1. Bi5In7 (#8): r2SCAN+rVV10 first-neighbor distance r(In–In) 3.00 angstrom, In–Bi nearest-neighbor distance 3.05 angstrom, first-neighbor distance r(Bi–Bi) 3.15 angstrom
2. Ca2CuBe2P3 (P63/mmc): r2SCAN meta-GGA Be–P nearest-neighbor distance 2.22 angstrom, Cu–P nearest-neighbor distance 2.23 angstrom, Ca–P nearest-neighbor distance 2.89 angstrom
3. In3La5 (#140): r2SCAN meta-GGA first-neighbor distance r(In–In) 3.15 angstrom, first-neighbor distance r(La–La) 3.15 angstrom, La–In nearest-neighbor distance 3.33 angstrom
4. O6Ra2ScTa (#225): r2SCAN meta-GGA Ta–O nearest-neighbor distance 2.01 angstrom, Sc–O nearest-neighbor distance 2.15 angstrom, Ra–O nearest-neighbor distance 2.95 angstrom
5. Na3PdIn2O6 (C2/m): r2SCAN meta-GGA Pd–O nearest-neighbor distance 2.04 angstrom, In–O nearest-neighbor distance 2.17 angstrom, Na–O nearest-neighbor distance 2.37 angstrom
6. AgH3NaRb (#11): r2SCAN meta-GGA Ag–H nearest-neighbor distance 1.75 angstrom, Na–H nearest-neighbor distance 2.34 angstrom, Rb–H nearest-neighbor distance 2.85 angstrom
7. Cl3H2Ti (#194): r2SCAN+U+rVV10 first-neighbor distance r(H–H) 0.74 angstrom, Ti–Cl nearest-neighbor distance 2.42 angstrom
8. PaPr2Rb2Se6 (#12): r2SCAN+rVV10 Pa–Se nearest-neighbor distance 2.87 angstrom, Pr–Se nearest-neighbor distance 2.98 angstrom, Rb–Se nearest-neighbor distance 3.44 angstrom
9. FeGeMn (#62): r2SCAN meta-GGA Mn–Ge nearest-neighbor distance 2.53 angstrom, Fe–Ge nearest-neighbor distance 2.57 angstrom
10. Ca5SrZn6 (#65): r2SCAN meta-GGA Ca–Zn nearest-neighbor distance 3.13 angstrom, Sr–Zn nearest-neighbor distance 3.25 angstrom
11. Rh3Sn (Pm-3m): r2SCAN meta-GGA first-neighbor distance r(Rh–Rh) 2.77 angstrom, Rh–Sn nearest-neighbor distance 2.77 angstrom
12. Cu3O8Rb7 (#1): r2SCAN meta-GGA Cu–O nearest-neighbor distance 1.81 angstrom, Rb–O nearest-neighbor distance 2.67 angstrom
13. C4H4Mn3O10P2 (#2): r2SCAN+U+rVV10 H–C nearest-neighbor distance 1.09 angstrom, C–O nearest-neighbor distance 1.25 angstrom, P–O nearest-neighbor distance 1.52 angstrom, Mn–O nearest-neighbor distance 2.06 angstrom
14. CaCo3 (#166): r2SCAN meta-GGA first-neighbor distance r(Co–Co) 2.38 angstrom, Ca–Co nearest-neighbor distance 2.96 angstrom
15. InRh2Ta (#123): r2SCAN meta-GGA Rh–Ta nearest-neighbor distance 2.74 angstrom, Rh–In nearest-neighbor distance 2.83 angstrom
16. Ir2RhZn3Zr3 (#189): r2SCAN meta-GGA Rh–Zn nearest-neighbor distance 2.59 angstrom, Ir–Zn nearest-neighbor distance 2.69 angstrom, Zr–Ir nearest-neighbor distance 2.79 angstrom
17. O6RaRu2 (#162): r2SCAN meta-GGA Ru–O nearest-neighbor distance 1.94 angstrom, Ra–O nearest-neighbor distance 2.75 angstrom
18. HfSc3 (#44): r2SCAN meta-GGA first-neighbor distance r(Sc–Sc) 3.15 angstrom, Sc–Hf nearest-neighbor distance 3.16 angstrom
19. I4InK2Na (#10): r2SCAN+rVV10 Na–I nearest-neighbor distance 3.30 angstrom, In–I nearest-neighbor distance 3.43 angstrom, K–I nearest-neighbor distance 3.43 angstrom
20. Ca3Fe2O8Ti (#4): r2SCAN+U Fe–O nearest-neighbor distance 1.85 angstrom, Ti–O nearest-neighbor distance 1.86 angstrom, Ca–O nearest-neighbor distance 2.28 angstrom
21. Cs2F5HgRb (#71): r2SCAN meta-GGA Hg–F nearest-neighbor distance 2.26 angstrom, Cs–F nearest-neighbor distance 2.90 angstrom, Rb–F nearest-neighbor distance 3.25 angstrom
22. MnPt2Si (#63): r2SCAN meta-GGA Pt–Si nearest-neighbor distance 2.40 angstrom, Mn–Si nearest-neighbor distance 2.76 angstrom
23. CoFePtRh (#119): r2SCAN meta-GGA Co–Rh nearest-neighbor distance 2.63 angstrom, Fe–Pt nearest-neighbor distance 2.63 angstrom, Fe–Rh nearest-neighbor distance 2.63 angstrom
24. AgBr6Pu (#12): r2SCAN+rVV10 Ag–Br nearest-neighbor distance 2.65 angstrom, Pu–Br nearest-neighbor distance 2.69 angstrom
25. BiO6Sr2Y (#12): r2SCAN meta-GGA Bi–O nearest-neighbor distance 2.10 angstrom, Y–O nearest-neighbor distance 2.22 angstrom, Sr–O nearest-neighbor distance 2.51 angstrom
26. BrCrLaO4 (#12): r2SCAN meta-GGA Cr–O nearest-neighbor distance 1.62 angstrom, La–O nearest-neighbor distance 2.47 angstrom, La–Br nearest-neighbor distance 3.00 angstrom
27. Ge4LuZr (#38): r2SCAN meta-GGA first-neighbor distance r(Ge–Ge) 2.53 angstrom, Zr–Ge nearest-neighbor distance 2.81 angstrom, Lu–Ge nearest-neighbor distance 2.85 angstrom
28. Y3AuSn3 (C2/m): r2SCAN meta-GGA Au–Sn nearest-neighbor distance 2.74 angstrom, first-neighbor distance r(Sn–Sn) 2.99 angstrom, Y–Sn nearest-neighbor distance 3.07 angstrom
29. CdCu2O4 (#141): r2SCAN meta-GGA Cu–O nearest-neighbor distance 1.83 angstrom, Cd–O nearest-neighbor distance 2.18 angstrom
30. GdSb (#225): r2SCAN+rVV10 Gd–Sb nearest-neighbor distance 3.12 angstrom
31. O11Se3V2 (#14): r2SCAN meta-GGA V–O nearest-neighbor distance 1.56 angstrom, Se–O nearest-neighbor distance 1.67 angstrom
32. PtGe2 (Cmce): r2SCAN meta-GGA first-neighbor distance r(Ge–Ge) 2.52 angstrom, Pt–Ge nearest-neighbor distance 2.60 angstrom